Computed values

crystal & symmetry & system & functional & remark & result \\
\hline
tantalum metal & Im$\bar{3}$m, no. 229 & (112)[$\bar{1}$$\bar{1}$1] shear superimposed on a constant hydrostatic tensile stress of 2 GPa, other stress components relaxed, stress and strain relative to the hydrostatic state & PBEsol & - & shear force per unit deformed area at 1.4% shear strain 0.85 GPa; shear force per unit deformed area at 3.5% shear strain 2.08 GPa; shear force per unit deformed area at 7% shear strain 3.98 GPa; shear force per unit deformed area at 10.5% shear strain 5.35 GPa; shear force per unit deformed area at 14% shear strain 6.09 GPa \\
AlN & P63mc & ordered alloy with Cd on 1 of 8 Al sites, wurtzite structure, neutral Al7CdN8 cell of symmetry P3m1, in shear on (10-10) along [-12-10], other stresses relaxed & r2SCAN & - & shear force per unit deformed area at 21% shear strain 15.6 GPa; shear force per unit deformed area at 24.5% shear strain 15.9 GPa; shear force per unit deformed area at 26.2% shear strain 15.6 GPa; shear force per unit deformed area at 28% shear strain 14.1 GPa \\
moly disilicide & I4/mmm, no. 139 & C11b crystal, shear plane (010), shear direction [100], cell otherwise free to relax & RPBE & past the first instability in r2SCAN & shear force per unit deformed area at 17.5% shear strain 26.7 GPa; shear force per unit deformed area at 21% shear strain 29.4 GPa; shear force per unit deformed area at 24.5% shear strain 31.1 GPa; shear force per unit deformed area at 28% shear strain 31.7 GPa; shear force per unit deformed area at 31.5% shear strain 31.1 GPa; shear force per unit deformed area at 35% shear strain 6.76 GPa \\
Ge & Fd-3m & in shear on (001) along [110], other stresses relaxed & PBEsol & - & shear force per unit deformed area at 1.4% shear strain 0.82 GPa; shear force per unit deformed area at 3.5% shear strain 2.05 GPa; shear force per unit deformed area at 7% shear strain 3.94 GPa; shear force per unit deformed area at 10.5% shear strain 5.61 GPa; shear force per unit deformed area at 14% shear strain 7.14 GPa; shear force per unit deformed area at 17.5% shear strain 8.17 GPa \\
indium(III) phosphide & F$\bar{4}$3m, no. 216 & (111)[11$\bar{2}$] shear superimposed on a constant hydrostatic tensile stress of 2 GPa, other stress components relaxed, stress and strain relative to the hydrostatic state & r2SCAN & - & shear force per unit deformed area at 1.4% shear strain 0.37 GPa; shear force per unit deformed area at 3.5% shear strain 0.90 GPa; shear force per unit deformed area at 7% shear strain 1.69 GPa; shear force per unit deformed area at 10.5% shear strain 2.38 GPa; shear force per unit deformed area at 14% shear strain 2.97 GPa; shear force per unit deformed area at 17.5% shear strain 3.47 GPa \\
LN & R3c, no. 161 & LiNbO$_3$-type, (01$\bar{1}$2)[01$\bar{1}$$\bar{1}$] shear, other stress components relaxed & PBEsol & - & shear force per unit deformed area at 1.4% shear strain 1.03 GPa; shear force per unit deformed area at 3.5% shear strain 2.55 GPa; shear force per unit deformed area at 7% shear strain 4.97 GPa; shear force per unit deformed area at 10.5% shear strain 7.25 GPa; shear force per unit deformed area at 12.2% shear strain 8.23 GPa; shear force per unit deformed area at 14% shear strain 9.08 GPa \\
Si & Fd-3m & ordered alloy with Sb on 1 of 16 Si sites, neutral Si15Sb cell of symmetry F-43m, in shear on (111) along [11-2], other stresses relaxed & RPBE & - & shear force per unit deformed area at 1.4% shear strain 0.48 GPa; shear force per unit deformed area at 3.5% shear strain 1.12 GPa; shear force per unit deformed area at 7% shear strain 1.94 GPa; shear force per unit deformed area at 10.5% shear strain 2.72 GPa; shear force per unit deformed area at 14% shear strain 3.70 GPa; shear force per unit deformed area at 17.5% shear strain 4.69 GPa \\
ZrB2 & P6/mmm & AlB2-type structure, in shear on (11-22) along [-1-123], other stresses relaxed & r2SCAN & - & shear force per unit deformed area at 21% shear strain 35.1 GPa; shear force per unit deformed area at 24.5% shear strain 38.5 GPa; shear force per unit deformed area at 28% shear strain 40.7 GPa; shear force per unit deformed area at 31.5% shear strain 41.4 GPa; shear force per unit deformed area at 35% shear strain 41.4 GPa; shear force per unit deformed area at 38.5% shear strain 40.7 GPa \\
titanium mononitride & Fm$\bar{3}$m, no. 225 & (110)[1$\bar{1}$0] shear at a constant hydrostatic pressure of 8 GPa, other stress components relaxed, stress and strain relative to the hydrostatic state & RPBE & past the first instability in r2SCAN & shear force per unit deformed area at 14% shear strain 27.8 GPa; shear force per unit deformed area at 17.5% shear strain 30.3 GPa; shear force per unit deformed area at 21% shear strain 30.9 GPa; shear force per unit deformed area at 24.5% shear strain 30.5 GPa; shear force per unit deformed area at 28% shear strain 29.2 GPa \\
boron nitride & F$\bar{4}$3m, no. 216 & sheared along [11$\bar{2}$] on (111), cell otherwise free to relax & r2SCAN & - & shear force per unit deformed area at 1.4% shear strain 4.97 GPa; shear force per unit deformed area at 3.5% shear strain 12.1 GPa; shear force per unit deformed area at 7% shear strain 23.1 GPa; shear force per unit deformed area at 10.5% shear strain 32.9 GPa; shear force per unit deformed area at 14% shear strain 41.4 GPa; shear force per unit deformed area at 17.5% shear strain 48.8 GPa \\
gallium(III) nitride & P6$_3$mc, no. 186 & wurtzite, (0001)[1$\bar{1}$00] shear under constant 2 GPa hydrostatic tension, other stress components relaxed, stress and strain relative to the hydrostatic state & PBEsol & - & shear force per unit deformed area at 1.4% shear strain 1.28 GPa; shear force per unit deformed area at 3.5% shear strain 3.18 GPa; shear force per unit deformed area at 7% shear strain 6.24 GPa; shear force per unit deformed area at 10.5% shear strain 9.12 GPa; shear force per unit deformed area at 14% shear strain 11.7 GPa; shear force per unit deformed area at 17.5% shear strain 14.1 GPa \\
carbon & Fd$\bar{3}$m, no. 227 & sheared along [100] on (001), cell otherwise free to relax & RPBE & past the first instability in r2SCAN & shear force per unit deformed area at 31.5% shear strain 122.8 GPa; shear force per unit deformed area at 35% shear strain 123.1 GPa; shear force per unit deformed area at 38.5% shear strain 120.5 GPa \\
metallic rhodium & Fm$\bar{3}$m, no. 225 & (111)[11$\bar{2}$] shear at a constant hydrostatic pressure of 4 GPa, other stress components relaxed, stress and strain relative to the hydrostatic state & r2SCAN & - & shear force per unit deformed area at 17.5% shear strain 12.7 GPa \\
elemental silver & Fm$\bar{3}$m, no. 225 & sheared along [100] on (001), cell otherwise free to relax & r2SCAN & - & shear force per unit deformed area at 12.2% shear strain 2.98 GPa; shear force per unit deformed area at 14% shear strain 2.51 GPa \\
molybdenum & Im$\bar{3}$m, no. 229 & sheared along [$\bar{1}$$\bar{1}$1] on (123), cell otherwise free to relax & PBEsol & - & shear force per unit deformed area at 1.4% shear strain 1.97 GPa; shear force per unit deformed area at 3.5% shear strain 4.85 GPa; shear force per unit deformed area at 7% shear strain 9.17 GPa; shear force per unit deformed area at 10.5% shear strain 12.9 GPa; shear force per unit deformed area at 14% shear strain 15.3 GPa; shear force per unit deformed area at 17.5% shear strain 16.3 GPa \\
gallium(III) arsenide & F$\bar{4}$3m, no. 216 & (111)[11$\bar{2}$] shear at a constant hydrostatic pressure of 8 GPa, other stress components relaxed, stress and strain relative to the hydrostatic state & r2SCAN & - & shear force per unit deformed area at 21% shear strain 5.20 GPa; shear force per unit deformed area at 24.5% shear strain 5.38 GPa; shear force per unit deformed area at 28% shear strain 5.42 GPa; shear force per unit deformed area at 31.5% shear strain 5.37 GPa; shear force per unit deformed area at 35% shear strain 5.20 GPa \\